When InCo₄Fe₂Si (R3̄m) is calculated with PBEsol, the highest spin magnetic moment among all atomic sites is 2.842 Bohr magnetons. We ran PBE on VTaSe₅ (I4mm) (pressure: 3 GPa) and found that its volume strain ε_V is -7.805 %.